Calculated properties

Formula  Symmetry  Case  Method  Remark  Result
(10-11) MgZr2 surface  C2/m  t_film = 10.9 Å  r²SCAN+SOC  -  density of states within about 0.2 eV of the Fermi energy 0.926 states/eV per atom
lead sulphide  P2_1/m  substitutional Au impurity at the Pb site (AuPb) (6-fold site), site fraction 1/16  WC  doubtful: it includes the strain energy of another functional's geometry  ΔE_sub 1.98 eV
TaGe  P213  -  HSE12s  -  density of states within about 0.4 eV of the Fermi energy 0.271 states/eV per atom
MoO6W  Pm  two-dimensional (2D) nanosheet, number of layers: 2  rev-vdW-DF2  -  cleavage energy 0.32 J/m²
Al2C3Nb2  C2/m  -  rVV10  -  density of states within about 0.4 eV of the Fermi energy 0.371 states/eV per atom
H2ILa  P-3m1  two-dimensional (2D) nanosheet, number of layers: 2  r²SCAN+D3(BJ)  -  effective mass of electrons 1.21 m_0
(100) AsIn5Sb4 surface  I-4  t_film = 15.2 Å  WC  -  calculated energy band gap 0.65 eV
Cd6SSe5  P31m  neutral Se-site vacancy (VSe) (site 2 of 2), 36-atom supercell  DFT-HSE06  -  calculated largest Eg near the Fermi energy 1.909 eV; calculated gap between the highest occupied and lowest unoccupied levels 1.909 eV
dititanium carbide  I4_1/amd  -  DFT (LDA)  -  density of states within about 0.4 eV of the Fermi energy 0.550 states/eV per atom
NiAuSnSb  P3m1  As substituting for Sn, 1 in 9  DFT-PBEsol  -  ΔE_sub 0.45 eV
MnFe2Ni  P3m1  (11-20) surface, 7.3 Å film  DFT-r2SCAN  -  density of states within about 0.2 eV of the Fermi energy 0.747 states/eV per atom; near-EF spin polarization -56.77 %; highest spin magnetic moment among all atomic sites 4.210 μ_B
RhPt2Al3  P4/mmm  (110) surface, 8.2 Å film  r²SCAN+SOC  -  γ_surf 1.51 J/m²
In4Al2NP5  Pm  Cd substituting for Al (site 2 of 2), 1 in 4  DFT-r2SCAN  -  ΔE_sub 1.98 eV
In2ZrSe3  P21/m  As substituting for Se (3-fold site), 1 in 12  rVV10  -  ΔE_sub 1.29 eV
NbTaW2  F-43m  substitutional Zr impurity at the Nb site (ZrNb), site fraction 1/8  DFT-r2SCAN  -  lattice parameter a 6.458 Å; mean dopant-site bond length (CN = 8) 2.833 Å; volume change per atom 0.632 %
Mo7N8Ta  Cm  neutral Mo-site vacancy (VMo) (site 3 of 5), 32-atom supercell  DFT-HSE06  -  density of states within about 0.4 eV of the Fermi energy 0.318 states/eV per atom
(110) BaCd surface  Pm-3m  t_film = 5.9 Å  PET-MAD-S 1.6 (machine-learned potential)  -  γ_surf 0.42 J/m²
(010) AgPd5 surface  Cmmm  t_film = 5.9 Å  r²SCAN+D3(BJ)-ATM+SOC  doubtful  density of states within about 0.2 eV of the Fermi energy 1.386 states/eV per atom
(100) CdHK2Sb surface  P2_1/m  t_film = 14.1 Å  DFT-PBEsol  -  conduction band minimum below the vacuum level 1.23 eV
HfZrSe3Te  C2/m  sheet, 1 layer  DFT (LDA)  -  conduction band minimum below the vacuum level 5.41 eV
AsHf2SiTe2  P-4m2  two-dimensional (2D) nanosheet, 1-layer  r²SCAN+D3(BJ)  -  cleavage energy 0.45 J/m²
Pd2S3Se  Pc  -  r²SCAN+rVV10  -  lattice parameter a 5.638 Å; lattice parameter b 7.619 Å; c 5.545 Å; mass density 5.410 g/cm³; average nearest-neighbor distance 2.221 Å; conventional-cell β 90.21 degrees
Ge6Ti2V  C222  -  PBEsol+DMFT  -  long-time d-shell moment in the paramagnet (maximum over sites) 0.165 μ_B; largest instantaneous d-shell magnetic moment 1.919 μ_B; mass enhancement m*/m 1.170
AgBPt2  P2_1/m  -  PET-OMat-S (machine-learned potential)  -  volume per atom 14.1 Å^3/atom